Compound & Space group & System & Method & Remark & Result \\
\hline
Si: silicon with 1 Pt and 1 H added, structure 167aac & - & - & r2SCAN & - & energy from the start -0.83 eV \\
Ac₃Mg₂NbO₉ & P3̄c1, trigonal & - & r2SCAN & - & computed band gap 3.61 eV \\
BaAg₂Si₂ & I4/mmm, tetragonal & (103) face & PBE & - & surface energy 0.72 J/m² \\
CuAl₅Se₈ & F4̄3m, cubic & - & r2SCAN+rVV10 & - & formation energy -0.91 eV per atom \\
KAgF₂ & R3̄m, rhombohedral & - & r2SCAN & - & volume 16.6 Å³ per atom \\
Au₂CrO₆ & Ccce, orthorhombic & - & r2SCAN+U & - & magnetic moment 0.00 μB per atom \\
K2ZrO3 & Cmcm & - & r2SCAN+rVV10 & - & magnetic moment 0.00 μB per atom \\
TbTh₂Al₆ & P6/mmm, hexagonal & point defect Hᵢ & r2SCAN & 4f moments left out & binding energy of one added H atom 0.17 eV; volume that one added H atom takes up -1.0 Å³; change of the cell's net moment with one H atom added 0.00 μB \\
PrNiSb & P6₃/mmc, hexagonal & (0001) face, spin-unpolarized & r2SCAN & - & work function 1.77 eV \\
K₂VO₂(PO₄) & Cc, monoclinic & - & PBEsol & - & formation energy -2.36 eV per atom \\
ZrVAs & P-62m & - & r2SCAN & - & largest atomic moment 1.46 μB; magnetisation 0.33 T; size of the spin polarisation at Fermi level 27 %; lead of parallel spins over the best other order 65 meV per magnetic atom \\
Yb₄Sb₂O & I4/mmm, tetragonal & (112) face & r2SCAN+rVV10 & - & surface energy 1.10 J/m² \\